DFT results

* diffusion of the interstitial C along the Σ5 (310)[001] symmetric tilt grain boundary in L12 Al3Sc: RPBE (remark: not checked against measurements) energy of the defect at the boundary minus that of the same defect in bulk Al₃Sc -0.74 eV
* TiCl₄ adsorbate on a bare m-HfO₂(001) slab, coverage 0.95 per nm², reacted: split into TiCl3 (on Hf and O) and Cl (on Hf), 1 Ti-Cl bond opened: ωB97M-V//r²SCAN+rVV10 (remark: not checked against measurements; the surface is metastable, as it has a lower form; other products may be lower) energy of reactive adsorption from the gas phase, negative for exothermic adsorption -4.41 eV
* pristine α-Al₂O₃(0001), surface O atom (bonded to Al, and to Mo of the adsorbate; 0.7 Å above the adsorbate-free surface's top heavy atom) beside intact adsorbed MoF6, surface coverage 0.73 nm⁻²: r²SCAN on r²SCAN+rVV10 geometries (remark: partly dissociated, with a bond stretched by over 18%; at best metastable, as a reacted form is lower; a bond of the surface opens) Bader charge on O in the ground state -1.17 e
* monoclinic InGaZnO₄ (indium gallium zinc oxide) [P2/m], pair made of a substitutional N impurity at the O site and a substitutional F impurity at the O site, Ga and Zn ordered in rows, charge +1, spin 1/2, on the O site with 2 Ga and 2 Zn at a mean 2.03 Å and the O site with 3 In and 1 Zn at a mean 2.12 Å, about Cs symmetry, nucleus: O with 1 Ga at 1.96 Å and 3 In at 2.19 to 2.24 Å, 2.81 Å from the atom with the most spin, mean of 2 alike: DFT-HSE06 integrated p spin density inside the atomic PAW sphere 0.021 electrons
* a-Si₃N₄ slab terminated by NH₂ (4.3 nm⁻²) and NH (4.3 nm⁻²), reaction [C11H19O2]* + RuO4 → [C11H19O2]O2RuO2* at a full inhibitor layer of 2,2,6,6-tetramethyl-3,5-heptanedione (enol) (bound by Hthd + NH2* → C11H19O2* + NH3; 1.7 per nm²), 1.16 nm² periodic slab, gas held at 10 Pa: transition-state theory on rev-vdW-DF2//r²SCAN+rVV10 (remark: not checked against measurements; its edge-sharing tetrahedra may be unusually reactive; its electronic state is in doubt; one patch of a glass that a learned potential made; the product can fall back, so it assumes a further step that takes 1 s; the slab has a lower form; with estimated vibrations) base-10 logarithm of the per-site net rate in s⁻¹ at 150 °C, assuming no competing reactions -9.5, base-10 logarithm of the per-site net rate in s⁻¹ at 250 °C, assuming no competing reactions -10.2, base-10 logarithm of the per-site net rate in s⁻¹ at 350 °C, assuming no competing reactions -10.7
* initially bare diamond(100), with symmetric dimers (2×1), after adsorbing 23.7 F per nm², removal of one surface atom as CF3(g), 1.01 nm² cell: r²SCAN+rVV10 (remark: not checked against measurements; a rebuilt layer, which a real surface needn't reach; an upper bound; r2SCAN+rVV10's magnetism here may be an artefact) removal energy at the easiest site found, with any ligands taken from the surface 3.47 eV
* the second intermediate in the aqueous cleavage of the Si-Si bond of SiH2(OH)-SiH2SiH3 (a cluster model of silicon) by OH⁻, 3 further explicit waters, etchant at 1 mol/L, associative path; at this point: with the bond broken and a new group on the center: B3LYP-D4/C-PCM silicon–silicon separation along the bond to the leaving group 4.138 Å
* the reaction TiCpCl3* → TiCl3* + (Cp)* on Al-terminated Al3Ti(110): RPBE//rev-vdW-DF2 (remark: this method puts whole depositions too far uphill) energy of reaction with all species adsorbed separately 0.08 eV
* complexation reaction [Hf(H₃SiO₄)(OH)₃(H₂O)₂] + H₄SiO₄ ⇌ [Hf(H₃SiO₄)₂(OH)₂(H₂O)₂] + H₂O in aqueous medium, ligand, in any protonation state: silicate: PBE0-D3(BJ)/SMD//B3LYP-D4 with no outer waters (remark: not checked against measurements, and ωB97M-V/SMD's mean absolute error on binding constants is 8.1 log units) logarithm of the equilibrium constant (log_10 K) at 25 °C 4.9
* the Σ73 (11 -3 4)[11-2] symmetric tilt grain boundary in bcc Mo: LAK + Landauer transport (remark: the same calculation in r2SCAN missed its lab check) area-specific resistance 1.07 fΩ m², electron reflection coefficient R (mean) 55.8 %, ballistic Landauer conductance per unit area 0.5195 ×10¹⁵ S/m²
* TaCpN adsorbed on N-terminated ε-TaN(10-11): r²SCAN+rVV10//rev-vdW-DF2 (remark: the same calculation in rev-vdW-DF2 missed its lab check) formation energy ΔEf with respect to solid tantalum and gaseous CH₄, NH₃ and H₂ 3.11 eV
* 211 MAX phase Ta₂AlC, (101̄0) surface orientation, in-plane transport direction orthogonal to [1̄21̄0], no grain boundaries, purely diffuse surface scattering: r²SCAN + a Boltzmann size-effect model (remark: not checked against measurements; its bulk resistivity comes from a calculation that missed its lab check) thin-film resistivity at 295 K and 5 nm thickness 99.8 micro-ohm cm, thin-film resistivity at 295 K and 10 nm thickness 77.2 micro-ohm cm, thin-film resistivity at 295 K and 20 nm thickness 64.4 micro-ohm cm
* pristine CoSi₂(111) terminated by a complete Si–Co–Si triple layer, C atom (bonded to H, 2 C and Pt, and to Si of the surface) of intact adsorbed Pt(MeCp)Me3, surface coverage 0.91 nm⁻²: r²SCAN+rVV10 C–H bond length 1.09 Å, length of the shortest carbon–carbon bond 1.46 Å, longest C–C bond length 1.47 Å, C–Pt bond length 2.45 Å, C–Si(surf) bond length 2.20 Å, vertical distance above the highest heavy atom of the adsorbate-free surface 2.1 Å
* wurtzite-structure GaN with 33.3% of its cation sites occupied by La, (0001) layer biaxially strained by -1%, one Ga₃₂La₁₆N₄₈ quasirandom cell, no configurational averaging: r²SCAN+rVV10 effective coordination of Ga atoms 3.9, average first-shell bond length of Ga 1.975 Å, effective coordination of La atoms 4.0, average first-shell bond length of La 2.373 Å, effective coordination of N atoms 3.1, average first-shell bond length of N 2.012 Å
* LaCl₃ (101̄0), reaction La(CH3)2* + Cl* → La vacancy + LaCl(CH3)2(g) at a top La atom (originally bonded to 8 Cl), cell area 1.96 nm²: ωB97M-V//r²SCAN+rVV10 (remark: not checked against measurements) energy required for desorption of the etch product 5.01 eV
* Al on Zr's site in a stack of amorphous ZrO₂ between TiN(001) electrodes with 5.2 more O per nm², in a-ZrO₂, 8.4 Å from the outermost atomic plane of the electrode at interface 1, coordinated by 6 O, 8.6×10¹³ cm⁻²: LAK (remark: one site in one model) charge state at the electrode Fermi level -1 e, Bader electron transfer from the defect to the electrode -0.35, Bader charge of the Al atom 2.58 e